Compound  Space group  System  Method  Work function [eV]
PtHg  C2/m  (100) surface  r2SCAN  4.8